Simulation summary

K2S2O7 (potassium pyrosulphate) (space group C2/m) by DFT-r2SCAN -> magnetic moment 0.00 Bohr magnetons per atom